Computed values

Compound & Space group & Case & Method & Calculated band gap [eV] & experiment \\
\hline
wurtzite InSb & P63mc & -1% biaxial strain in the (0001) plane & LDA & 0.00 & unstrained InSb (zincblende, F-43m): band gap 0.17 eV (300 K) \\
Cd$_4$SSe$_2$Te & P3m1, No. 156 & biaxial ε$_∥$ = +1.5%, (0001) plane & HSE06 & 0.97 & - \\
CsScBr$_2$Cl & P4/mmm, No. 123 & biaxial ε$_∥$ = +1.5%, (110) plane & PBE & 0.00 & - \\
CdZn5O6 & P3m1 & - & GLLB-SC & 1.41 & - \\